DFT results

Calculations on the Ru_{Ti} defect in rutile O2Ti (P42/mnm) (charge -1, spin 1/2, about D2h symmetry, nucleus: Ru with 6 O at 2.00 to 2.05 Å, part of the defect and with the most spin) with HSE06 (remark: transition-metal guests' couplings missed their lab check; the orbital term is left out, and may be large) yield a smallest-magnitude principal value of the ¹⁰¹Ru hyperfine tensor of 40.0 MHz, a principal ¹⁰¹Ru hyperfine coupling constant (intermediate in magnitude) of 42.8 MHz, a ¹⁰¹Ru HFC principal value Ai (largest in magnitude) of 142 MHz and a core-polarization contribution to the ¹⁰¹Ru Fermi-contact hyperfine term of 21.8 MHz.
With HSE06, we obtain for the Ru_{Al} defect in α-Al2O3 (charge 0, spin 1/2, about C3 symmetry, nucleus: Ru with 6 O at 2.00 to 2.03 Å, part of the defect and with the most spin) (remark: transition-metal guests' couplings missed their lab check; the orbital term is left out, and may be large) a smallest-magnitude principal value of the ¹⁰¹Ru hyperfine tensor of 6.48 MHz, a principal ¹⁰¹Ru hyperfine coupling constant (intermediate in magnitude) of 110 MHz, a ¹⁰¹Ru HFC principal value Ai (largest in magnitude) of 110 MHz and a core-polarization contribution to the ¹⁰¹Ru Fermi-contact hyperfine term of 21.4 MHz.